FeBaS₂O₈ [P3̄m1, No. 164] (-1.5% uniaxial strain along [0001]) was studied in DFT (PBEsol), where its maximum site-projected spin moment equals 3.490 μ_B, its strain energy Es equals 0.587 meV per atom and its axial stress under uniaxial loading (tensile positive) equals -0.855 GPa.